First-principles data

compound  system  theory  remark  energy required to break the bond at T = 0 K [eV]
gas-phase bond fission of ReOCl3 yielding ReCl3 + O  -  r²SCAN-D4//ωB97X-D3(BJ)  not checked against measurements  6.62
gas-phase bond fission of CuF(NH2) yielding Cu(NH2) + F  -  ωB97M-V//ωB97X-D3(BJ)  not checked against measurements; the double hybrid and the other functionals disagree  4.22
gas-phase dissociation Se(vinyl)Cl → Se(vinyl) + Cl  -  ωB97M-V//ωB97X-D3(BJ)  not checked against measurements  2.53
gas-phase bond fission of SnF2 yielding SnF + F  -  CCSD(T)//ωB97X-D3(BJ)  not checked against measurements  5.26
gas-phase bond fission of WOCl4(OH2) yielding WOCl3(OH2) + Cl  -  r²SCAN-D4//ωB97X-D3(BJ)  not checked against measurements  2.85
gas-phase dissociation GeH2Et → GeHEt + H  -  B2GP-PLYP-D3(BJ)//ωB97X-D3(BJ)  not checked against measurements  2.35
gas-phase SiH(NH2) fragmentation yielding SiH and NH2  -  B2GP-PLYP-D3(BJ)//ωB97X-D3(BJ)  not checked against measurements  4.46
gas-phase dissociation LaH(vinyl)2 → LaH(vinyl) + C2H3  -  ωB97M-V//ωB97X-D3(BJ)  not checked against measurements  3.49
gas-phase dissociation AlCl(OtBu) → Al(OtBu) + Cl  -  B2GP-PLYP-D3(BJ)//ωB97X-D3(BJ)  not checked against measurements  2.99
gas-phase dissociation Ge(iPr)Cl3 → Ge(iPr)Cl2 + Cl  -  ωB97M-V//ωB97X-D3(BJ)  not checked against measurements  4.01
gas-phase SeO(OH)2 fragmentation yielding SeO(OH) and OH  -  CCSD(T)//ωB97X-D3(BJ)  not checked against measurements  2.93
gas-phase dissociation ZnCl(hmds) → ZnCl + hmds  hmds: bis(trimethylsilyl)amido  r²SCAN-D4//ωB97X-D3(BJ)  not checked against measurements  3.75
the gas-phase dissociation Hdmamp → (CH3)2NCH2C(CH3)2 + OH  parent molecule: 1-dimethylamino-2-methyl-2-propanol  PBE0-D3(BJ)//ωB97X-D3(BJ)  not checked against measurements  3.82
the gas-phase dissociation MoCl2Br2 → MoClBr2 + Cl  -  PBE0-D3(BJ)//ωB97X-D3(BJ)  not checked against measurements  3.46
gas-phase dissociation Zr(OtBu)4 → Zr(OtBu)3 + OtBu  -  PBE0-D3(BJ)//ωB97X-D3(BJ)  not checked against measurements  4.87
gas-phase dissociation Ta(NtBu)(NEt2)3 → Ta(NEt2)3 + NtBu  -  PBE0-D3(BJ)//ωB97X-D3(BJ)  not checked against measurements  6.22